orthorhombic Cs3SI (Cmcm, orthorhombic)
functional: hybrid DFT (HSE06)
calculated minimum vertical gap between the valence and conduction bands: 2.34 eV

CuNi2CrO6 (I41/amd)
functional: r2SCAN+U
calculated E_gap: 0.34 eV

triclinic Au2WSiTe5 (P1, triclinic)
functional: r2SCAN+rVV10
average volume per atom: 26.8 Å³ per atom

triclinic CuCoInO4 (P1, triclinic)
functional: r2SCAN+U
calculated E_gap: 0.00 eV

Mn5Ga2O8 (I-42m)
functional: r2SCAN+U
ρ_calc: 4.47 g/cm^3
energy relative to competing phases: 114 meV per atom

tetragonal Sr3MgGeP4 (P-42m, tetragonal)
functional: DFT (r2SCAN)
ρ_calc: 2.85 g/cm^3
energy relative to competing phases: 321 meV per atom
E_coh: 3.48 eV/atom

Lu3InC (P63/mmc)
functional: DFT (r2SCAN)
average volume per atom: 22.2 Å³ per atom

orthorhombic Be4NiO5 (Pmn2_1, orthorhombic)
functional: r2SCAN+U
rigidity modulus: 140.1 GPa
elastic modulus: 345 GPa

rhombohedral Sr9Nb7O24 (R-3, rhombohedral)
functional: a learned potential, on a structure that the potential relaxed and DFT didn't
mean atomic volume of the structure optimised with a machine-learned potential and not with DFT: 13.26 Å³ per atom
energy of formation ΔE_f from a machine-learned interatomic potential at the geometry optimized with that potential rather than DFT: -3.137 eV/atom
MLIP energy above competing phases (MLIP-relaxed structure, no DFT relaxation): 23 meV per atom

monoclinic Cu8Cr4Ge7O24 (P2/m, monoclinic)
functional: hybrid DFT (HSE06)
formation energy: -1.46 eV/atom

hexagonal U2ReIr3 (P6_3/mmc, hexagonal)
functional: DFT (r2SCAN)
average volume per atom: 17.9 Å³ per atom

monoclinic Ga2Te3 (Cc, monoclinic)
functional: r2SCANh
formation energy: -0.44 eV/atom
experiment: Ga2Te3 (α, F-43m): formation enthalpy = -239 kJ/mol

trigonal Ga3Ge2 (P-3m1, trigonal)
functional: DFT (r2SCAN)
ρ_calc: 5.67 g/cm^3
energy relative to competing phases: 46 meV per atom
E_coh: 3.21 eV/atom
density of states at the Fermi level: 0.22 per eV per atom

trigonal ScB (P3m1, trigonal)
functional: DFT (r2SCAN)
remark: the magnetic order is undecided
largest atom-resolved magnetic moment: 0.10 Bohr magnetons
μ_0M: 0.00 T
Fermi-level spin polarization magnitude: 8 %

Zr3MoN5 (P2/m)
functional: DFT (r2SCAN)
average volume per atom: 11.7 Å³ per atom

monoclinic ZrF4 (P2_1/c, monoclinic)
functional: DFT (r2SCAN)
formation energy: -4.04 eV/atom
experiment: ZrF4 (β, monoclinic, C2/c): formation enthalpy = -456.8 kcal/mol (single crystal, 298.15 K)

hexagonal HfNiAs2 (P6_3/mmc, hexagonal)
functional: r2SCAN+rVV10
average volume per atom: 16.6 Å³ per atom

orthorhombic La3NiGe2 (Pnma, orthorhombic)
functional: DFT (r2SCAN)
formation energy: -0.81 eV/atom

tetragonal Ba3Mn2As2Te2 (I4/mmm, tetragonal)
functional: r2SCAN+rVV10
average volume per atom: 29.3 Å³ per atom

Hf12Re3Ir49 (Fm-3m)
functional: DFT (r2SCAN)
average volume per atom: 15.1 Å³ per atom

monoclinic Ca2FeNbO6 (C2/c, monoclinic)
functional: DFT (r2SCAN)
formation energy: -2.84 eV/atom

tetragonal AgF2 (P4_12_12, tetragonal)
functional: PBE0
net magnetic moment μ: 0.00 Bohr magnetons per atom

hexagonal Ni2Mo3O8 (P6_3mc, hexagonal)
functional: r2SCAN+U
critical strain at the ideal tensile strength: 14 %
σ_ideal (tension ∥ c): 23.4 GPa

Ti3Mo2C3N2 (R-3m)
functional: DFT (r2SCAN)
ρ_calc: 6.67 g/cm^3
energy relative to competing phases: 118 meV per atom
E_coh: 6.72 eV/atom
density of states at the Fermi level: 0.45 per eV per atom